First-principles data

## Ra2CuAsF2 [R3m]
PBEsol results
net magnetization: 0.00 μ_B/atom

## GaNdBaO4 [P212121]
r2SCAN, for one domain at 0 K results
absolute c-axis piezoelectric strain coefficient d33: 0.0 pC/N

## SnIn2Pt2Pd [Cmmm]
r2SCAN+rVV10 results
computed energy gap: 0.00 eV

## Zr2GaGeTe2 [P-4m2]
r2SCAN results
computed energy gap: 0.00 eV

## ZrLu2Sb2 [P4/nmm]
r2SCAN+rVV10 results
transport spin polarisation Pt (negative for minority spin): 0.0 %
root-mean-square Fermi speed ⟨v_F²⟩^(1/2): 5.09 10⁵ m/s
smallest unscreened plasma frequency for any polarisation direction: 1.56 eV
resistivity–MFP product: 25.1 10⁻¹⁶ Ω m²
product of bulk resistivity and mean free path along the most favourable axis: 18.4 10⁻¹⁶ Ω m²
ρλ figure of merit along the least favorable axis: 93.3 10⁻¹⁶ Ω m²

## TlCsTe2 [I-4m2]
r2SCAN+rVV10 results
computed energy gap: 0.32 eV

## Ti2BiNaO6 [Pc]
r2SCAN results
theoretical density: 5.99 g/cm3
decomposition energy (negative if stable): 2 meV/atom
energy of cohesion: 5.63 eV atom⁻¹
experiment: Na0.5Bi0.5TiO3 (alloy, rhombohedral perovskite, R3c): density = 6.01 g/cm³ (ceramic, X-ray density, powder XRD Rietveld)

## MoLiS2 [P-1]
HSE06 results
computed smallest valence-to-conduction band separation at the same k-point: 1.63 eV